{"formula": "rhombohedral LaN₃W", "xc": "DFT-r2SCAN", "total magnetic moment per atom [Bohr magnetons per atom]": 0.00}
{"formula": "B₂Ni₂Sm", "sg": "C2/c", "xc": "DFT-r2SCAN", "remark": "4f moments left out", "total magnetic moment per atom [Bohr magnetons per atom]": 0.00}